Simulation summary

crystal & system & method & result \\
\hline
gaseous Cu(C9H13N2)2 (C9H13N2 has SMILES C(=C1CCC[N-]1)C1=NCCC1) & from the crystal with space group C2/c, 4 formula units per primitive cell & r²SCAN on an unrelaxed geometry taken from a crystal & energy of the S = 3/2 state relative to the S = 1/2 state 257 kJ/mol \\
gaseous Nb(C7H7)(C5H4Me) (C7H7 has SMILES C1=CC=C[CH-]C=C1) & from the crystal with space group P21/c, 4 formula units per primitive cell, hypothetical packing copied from the Ta analogue & r²SCAN on an unrelaxed geometry taken from a crystal & energy of the S = 3/2 state relative to the S = 1/2 state 296 kJ/mol \\
gaseous Ta(C7H7)(C5H4Me) (C7H7 has SMILES C1=CC=C[CH-]C=C1) & from the crystal with space group P21/c, 4 formula units per primitive cell & r²SCAN on an unrelaxed geometry taken from a crystal & energy of the S = 3/2 state relative to the S = 1/2 state 311 kJ/mol \\
gaseous Mn(C14H23)2 (C14H23 has SMILES CC(C)c1cc(C(C)C)c(C(C)C)[cH-]1) & from the crystal with space group P-1, 1 formula unit per primitive cell & r²SCAN on an unrelaxed geometry taken from a crystal & energy of the S = 3/2 state relative to the S = 1/2 state 103 kJ/mol; energy of the S = 5/2 state relative to the S = 1/2 state 170 kJ/mol \\